Computed values

We ran r2SCAN meta-GGA on N_O near the a-HfO₂/a-In₂O₃ interface (d_int = 0.6 Å (in a-In₂O₃, from interface #1)) (remark: one site in one model; one charge is only metastable; the glass itself may hold the carrier; includes a wider rearrangement of the stack; a lower state of another sort isn't counted; the same calculation in HSE06 missed its lab check) and found that its transition level above valence band of amorphous In2O3 (+5/+4) is 1.35 eV and its transition level above valence band of amorphous In2O3 (+5/+2) is 1.30 eV.